Calculated properties

When a surface Ni atom (bonded to H and 9 Ni; level with the adsorbate-free surface's top heavy atom; one of 2 alike) beside the adsorbed product of the step SiH4 → SiH3* + H* on clean Ni(111) (at a coverage of 1.20/nm²) is calculated with PBEsol ΔSCF on r2SCAN+rVV10 geometries (remark: its lab check passed, but had no case like this; the product may have lower forms; about the mean of a spin-split line), the Ni 2p3/2 binding energy shift relative to the substrate peak is -0.22 eV. When the reaction Zr* + 4 F* + 2 CO(g) → Zr vacancy + ZrF4(CO)2(g) at a top Zr atom (originally bonded to 6 F; already out on the surface, 6.4 Å from its lattice site) on fluorinated m-ZrO2(-111) with 18.0 F/nm² (reconstructed surface, 1.33 nm² cell) is calculated with rev-vdW-DF2//r2SCAN+rVV10 (remark: not checked against measurements; the surface has many rebuilt forms, and lower ones may exist; the surface is metastable, as it has a lower form), the net reaction energy per atom removed is 1.53 eV. We ran TASK on r2SCAN geometries on Zn2SnO4 (P4122) with 6.25% Cl substitution for O (3.1×10²¹ cm⁻³) (periodic array of neutral dopants, site beside 3 Zn and 1 Sn, at the undoped r2SCAN lattice, no spin-orbit coupling) (remark: the same calculation in HSE06 missed its lab check) and found that its rigid-band blue shift of the absorption edge of the undoped host at the same electron density is 1.800 eV, its rigid-band conductivity effective mass of the pure host at the same free-electron density is 0.619 m₀ and its unscreened Drude plasma frequency of the pure host with equivalent rigid-band electron doping is 2.62 eV. When Ge migration by the interstitial mechanism in Nb2N in P-31m is calculated with RPBE on r2SCAN geometries (remark: not checked against measurements; a lower, disordered structure isn't counted), the Em in the (001) plane is 1.88 eV, the 3D migration barrier is 2.72 eV, the solution energy at the highest saddle point, relative to bulk Ge is 6.03 eV, the E_int − E_min, with E_int for the true interstitial and E_min for the lowest-energy form, on a host site is 0.56 eV and the diffusion barrier between interstitial sites, excluding paths that rest on a host atom's site is 1.32 eV. When the AlH2(acac)* to AlH(acac)* + H* conversion on the (0001) surface of cobalt (acac: acetylacetonate) is calculated with r2SCAN+rVV10//rev-vdW-DF2 (remark: this method puts whole depositions too far uphill), the ΔE_rxn (species adsorbed separately) is -1.08 eV. We ran transition-state theory on r2SCAN+rVV10 on the reaction Nb-O + NH3 → Nb-NH2 + H-O of one molecule with one Nb-O bond in a-Nb2O5 (local geometry of one site selected for a low transition state: Nb–O 1.84 Å, Nb–O–Nb 132°, 5 O nearest neighbours at the attacked Nb, 2 Nb at the leaving O) (remark: not checked against measurements; a learned potential made the glass; other bonds change too; may be several orders of magnitude too high; the search is unsure in glasses with a metal; no tunnelling or back reaction) and found that its common logarithm of the rate constant in s⁻¹ at T = 25 °C, given a molecule neighboring the bond is -5.3 and its lg r at 25 °C (reaction frequency r per bond in s⁻¹, gas uptake equilibrated at 1 bar) is -5.3. When the reaction Si-N-H* + WF6 → Si-N-WF5* + HF (next cycle's ligand exchange; following N-H* + SiCl4 → N-SiCl3* + HCl and then N-SiCl3* + NH3 → N-SiCl2(NH2)* + HCl and then N-SiCl2(NH2)* + NH3 → N-SiCl(NH2)2* + HCl and then N-SiCl(NH2)2* + NH3 → N-Si(NH2)3* + HCl; the grafted Si is bonded to one NH of the surface) on β-Si3N4(0001) surface with 6.0 NH2/nm² and 6.0 NH/nm² (in-plane supercell area of 1.50 nm²) is calculated with RPBE//r2SCAN+rVV10 (remark: r2SCAN+rVV10 missed its lab check on barriers), the activation energy from the adsorbed state is 0.57 eV, the ΔETS (vs. separated reactants) is 1.28 eV, the reverse activation barrier Ea,r with respect to the adsorbed products is 0.68 eV and the overall Ea (max. rise from any state to a later state, incl. desorption) is 1.28 eV. When the reaction Ru(EtCp)(dmpd)* → Ru(EtCp)* + dmpd* on Ru(10-15) precovered with 1.2 (EtCp) per nm² (1.69 nm² cell, dmpd: 2,4-dimethylpentadienyl) is calculated with RPBE//rev-vdW-DF2, the transition-state energy relative to the adsorbed reactant is 0.09 eV and the transition-state energy referenced to the vapor-phase reactant is -0.61 eV. We ran ωB97M-V/SMD//B3LYP-D4 with 12 explicit outer waters on the ligand exchange [Co(C2H4NO2)(H2O)4]²⁺ + C2H4NO2⁻ ⇄ [Co(C2H4NO2)2(H2O)2]⁺ + 2 H2O in aqueous medium (ligand, in any protonation state: glycinate) (remark: this method missed its lab check; the method's mean absolute error on like measurements is 2.5 log units) and found that its log K for binding at 25 °C is 12.5 and its ΔrG⦵(25 °C) is -71.2 kJ mol⁻¹. When an N atom (bonded to 3 H, and to Ga of the surface; donating an H bond to N) of intact adsorbed NH3 on bare GaN (10-10) substrate (at a coverage of 1.01/nm²) is calculated with HSE06 ΔSCF on r2SCAN+rVV10 geometries (remark: not checked against measurements), the N 1s binding energy shift relative to N bonded to 3 H in gas-phase NH3 is 0.21 eV. When perovskite CaTiO3 with 1 Zn and 2 Nb both substituting for Ti per 8 formula units (lowest-energy config. found, stress σ = 0, s.g. P1) is calculated with r2SCAN+rVV10 (remark: not checked against measurements), the O contribution to the valence band maximum is 0.72, the Zn contribution to the valence band maximum is 0.24, the normalized projection of the CBM onto Ti atoms is 0.72, the normalized projection of the CBM onto Nb atoms is 0.20 and the normalized projection of the CBM onto O atoms is 0.07. We ran r2SCAN meta-GGA on a metal with a share of the trapped electrons at interstitial H (charge -1; with two electrons trapped on metals) in amorphous InGaZnO4 of low density (5.24 g/cm³) (remark: such values missed their lab check, which had only other elements; a learned potential made the glass; some sites may ionize in a larger cell; some sites aren't minima in HSE06; most sites include a lasting rearrangement of the glass; most sites are probably less stable than at charge +1) and found that its mean magnitude of the ¹¹⁵In quadrupolar coupling constant C_Q over 37 sites where that atom is In is 304 MHz, its smallest absolute ¹¹⁵In quadrupole coupling constant C_Q among 37 sites where the atom is In is 111 MHz, its unsigned quadrupolar coupling C_Q of the ¹¹⁵In nucleus, greatest value among 37 sites where the species is In is 479 MHz, its standard deviation (1σ) of the magnitude of the ¹¹⁵In quadrupolar coupling constant C_Q over 37 In sites is 88 MHz and its 14-site mean of the magnitude of C_Q = eQV_zz/h for In-115 bound to 4 O is 285 MHz. When a surface Pt atom (bonded to 9 Pt, and to Cl and Ta of the adsorbate; 0.2 Å above the adsorbate-free surface's top heavy atom) beside the adsorbed product of the step TaCl5 → TaCl4* + Cl* on bare Pt(111) (coverage 0.94 per nm²) is calculated with PBEsol ΔSCF on r2SCAN+rVV10 geometries (remark: its lab check passed, but had no case like this; the program warned about the relaxation's electronic state; the product may have lower forms), the BE(Pt 4f7/2) relative to the Fermi edge with single-line experimental calibration is 71.11 eV and the Pt 4f7/2 binding energy shift relative to the substrate peak is 0.05 eV. When Ca on Al's site next to a vacancy of O in alpha-Al2O3 in R-3c (charge +2, spin 1/2, about C1 symmetry, nucleus: Al with 6 O at 1.83 to 1.97 Å, 1.89 Å from the atom with the most spin) is calculated with HSE06 hybrid DFT (remark: the isotropic part lacks core polarization), the ²⁷Al isotropic hyperfine coupling constant is -22.5 MHz and the ²⁷Al anisotropic hyperfine constant b (A∥ = a + 2b) is 1.06 MHz. We ran r2SCAN meta-GGA on a single Ga interstitial in silicon-rich amorphous SiN:H with 13% H content (net charge +1, mean of the cells) (remark: not checked against measurements; the glass is a bond-switching model) and found that its activation barrier for moving 10 Å from the ground-state site is 1.85 eV. We ran ωB97M-V/SMD//B3LYP-D4 on the second intermediate that forms as H3PO4 cleaves the Si–N bond of an aqueous SiF3-NHSiH3 cluster representing silicon nitride (6 further explicit waters, etchant at 1 mol/L, associative path; at this point: adduct) and found that its Wiberg bond index (WBI) for the Si-N bond to the departing group is 0.47, its IAO atomic charge at the Si centre is 2.02 e, its IAO partial charge of the leaving nitrogen atom is -0.94 e and its new-bond Si–O Wiberg index is 0.67. When a single Os adatom on uncoated TiN(100) is calculated with transition-state theory on r2SCAN+rVV10 (remark: this method missed its lab check on barriers), the surface-diffusion hop rate per path, lowest-barrier direction, 25 °C is 17 s⁻¹, the surface-diffusion hop rate per path, lowest-barrier direction, 100 °C is 2800 s⁻¹, the surface-diffusion hop rate per path, lowest-barrier direction, 250 °C is 910000 s⁻¹ and the surface-diffusion hop rate per path, lowest-barrier direction, 400 °C is 2.3e+07 s⁻¹. When Co on Ti's site in tetragonal SrTiO3 in I4/mcm (charge -2, spin 3/2, about Ci symmetry, nucleus: Co with 6 O at 2.05 Å, part of the defect and with the most spin) is calculated with HSE06 hybrid DFT (remark: not checked against measurements; some of the distortion may be the host's own), the ⁵⁹Co NQCC is 112 MHz and the nuclear quadrupole coupling asymmetry η is 0.62. When the 12 O atoms (those within 4 Å of the defect) at an O vacancy (charge 0; the missing O was bonded to 2 Ga and 1 Zn; nearest metals Ga at 0.9 Å, Ga at 2.0 Å, Zn at 2.2 Å, Zn at 2.9 Å and Ga at 3.2 Å) in non-crystalline In–Ga–Zn oxide with [In]:[Ga]:[Zn] = 2:3:1 is calculated with r2SCAN meta-GGA (remark: not checked against measurements; a learned potential made the glass; includes a lasting rearrangement of the glass), the initial-state contribution to the mean oxygen 1s binding-energy shift from the same atoms in the absence of the defect is 0.08 eV. We ran TASK on an O vacancy with 2 N in place of 2 O beside it near the interface of amorphous Al2O3 on amorphous InGaZnO4 (6.4 Å deep in a-InGaZnO4, measured from interface 1) (remark: one site in one model; a metastable level in HSE06; the glass itself may hold the carrier; includes a wider rearrangement of the stack; an unsure charge correction; the same calculation in HSE06 missed its lab check) and found that its Fermi level above the amorphous InGaZnO4 VBM at which charge states +3 and +2 have equal formation energy is 1.64 eV. We ran r2SCAN meta-GGA on an In atom (bonded to 5 O; 2.64 Å from the defect) at an O vacancy holding two H (charge +2; as one H on metal and a hydroxyl; the missing O was bonded to 2 In and 2 Zn; nearest metals Zn at 1.9 Å, In at 2.4 Å, Zn at 2.7 Å, In at 2.7 Å and Zn at 3.1 Å) in amorphous In-Zn oxide (In:Zn = 1:2) (remark: such values missed their lab check, which had only other elements; a learned potential made the glass) and found that its C_Q(¹¹⁵In) is -165 MHz and its asymmetry parameter of the nuclear quadrupole interaction is 0.20. When Ta on Hf's site next to interstitial H in monoclinic HfO2 in P21/c (charge -1, spin 1/2, about C1 symmetry, nucleus: Ta with 1 H at 1.79 Å and 7 O at 2.07 to 2.31 Å, part of the defect and with the most spin) is calculated with HSE06 hybrid DFT (remark: transition-metal guests' couplings missed their lab check; much of the isotropic part may be the PAW potential's error; the PAW potential made test molecules' isotropic parts too large; the orbital term is left out, and may be large; the isotropic part lacks core polarization; in a test radical the isotropic part was over 25% off the all-electron value), the ¹⁸¹Ta hyperfine matrix eigenvalue with the smallest absolute value is -420 MHz, the tantalum-181 hyperfine A-tensor principal value of intermediate magnitude is -478 MHz and the principal ¹⁸¹Ta hyperfine coupling constant (largest in magnitude) is -659 MHz. When a Ga–Ga defect pair (Ga_{Sn}–Ga_{Sn}) in rutile SnO2 in P42/mnm, tetragonal (charge -1, spin 1/2, about Cs symmetry, nucleus: Sn with 6 O at 2.04 to 2.18 Å, 2.18 Å from the atom with the most spin) is calculated with PBEsol on HSE06 geometries (remark: the isotropic part lacks core polarization), the isotropic ¹¹⁹Sn hyperfine coupling constant A_iso is 190 MHz and the ¹¹⁹Sn dipolar hyperfine coupling T (A∥ = a_iso + 2T) is 5.57 MHz. We ran binary-encounter-Bethe (BEB) theory on G0W0 levels//ωB97X-D3(BJ) on gaseous WSCl3 (name: trichlorosulfidotungsten) (remark: not checked against measurements) and found that its k_ion (Maxwellian electrons, kBT = 2 eV) is 5.4e-16 m³/s, its k_ion (Maxwellian electrons, kBT = 3 eV) is 4.3e-15 m³/s, its k_ion (Maxwellian electrons, kBT = 5 eV) is 2.8e-14 m³/s and its k_ion (Maxwellian electrons, kBT = 10 eV) is 1.4e-13 m³/s.